First-principles data

crystal & space group & case & theory & remark & result \\
\hline
dissociative electron attachment to gas-phase RuBr$_{3}$ yielding Br⁻ and RuBr$_{2}$ & - & - & r²SCAN-D4//ωB97X-D3(BJ) & not checked against measurements & minimum energy thermochemically required for the reaction at 0 K -0.94 eV \\
cubic W & Im$\bar{3}$m & impurity-diffusion jump of one ruthenium atom into a neighboring tungsten vacancy, jump vector (0.5, 0.5, 0.5) in fractional coordinates, jump length 2.74 Å & DFT (r2SCAN) & not checked against measurements & migration energy E$_{m}$ 1.41 eV \\